compound, space group, case, method, result, measured
orthorhombic K2SrCdSb2, Pmc2_1, -, DFT (PBEsol), enthalpy of formation -0.6 eV/atom, -
tetragonal PbGa, I-4m2, -, WC, computed bandgap energy 0.0 eV, -
tetragonal Ca2As, I4/mmm, -, DFT (PBE), K_0 39 GPa, -
CuPt-ordered InAlP2, -, uniaxially strained by +1.5% along [11-20], PET-OMat-S+D3(BJ) (machine-learned potential), "energy relative to the unstrained structure 1.475 meV atom⁻¹; uniaxial stress (+ tensile, − compressive) 1.390 GPa", -
trigonal MnVBiSb, P3m1, P = 2 GPa, DFT (PBEsol), density of states within about 0.2 eV of the Fermi energy 0.887 states/eV per atom; spin polarization ratio near the Fermi energy 36.64 %; highest spin moment of any atom 2.958 μ_B, -
rhombohedral InGaZnO4, R3m, "(0001) biaxial strain, ε = +1.6%", DFT (PBE), computed bandgap energy 1.1 eV, unstrained InGaZnO4 (phase not stated): band gap 3.4 eV
cubic CsO, Fm-3m, P = 1 GPa, DFT (PBE), density of states within about 0.2 eV of the Fermi energy 2.339 states/eV per atom; mean carrier speed at the Fermi energy 2.215 10⁵ m/s; ΔH relative to Immm 523.9 meV atom⁻¹, -
tetragonal HfAlC2, P4/mmm, -, PW91, enthalpy of formation -0.1 eV/atom, -